crystal & symmetry & case & theory & remark & relaxation energy (charge +3, from the geometry of charge +2) [eV] & Huang Rhys factor (charge +3, from the geometry of charge +2) & effective phonon energy (charge +3, along the +3/+2 configuration coordinate) [meV] & relaxation energy (charge +2, from the geometry of charge +3) [eV] & Huang Rhys factor (charge +2, from the geometry of charge +3) & effective phonon energy (charge +2, along the +3/+2 configuration coordinate) [meV] \\
\hline
monoclinic HfO2 & P21/c & Te on O's site, on the O site with 4 Hf neighbours at a mean 2.20 Å, net spin 1 μB at charge +3 and 0 μB at charge +2, in a metastable form at charge +2 & HISS & it has rearranged away from the named sites; one charge is never the lowest (negative U); such values missed their lab check & 1.27 & 39 & 28 & 1.46 & 46 & 27 \\